First-principles data

According to r2SCAN on HSE06 geometries, Si on Hf's site next to a vacancy of O in HfO2 (Pca21) (charge -1, spin 1/2, on the O site with 3 Hf at a mean 2.10 Å, about C1 symmetry, nucleus: O with 1 Si at 1.75 Å and 2 Hf at 2.08 to 2.24 Å, 1.75 Å from the atom with the most spin) (remark: the electron may be partly the host's own; the sign means little, as η is near 1) has a ¹⁷O quadrupolar coupling constant CQ of -2.88 MHz.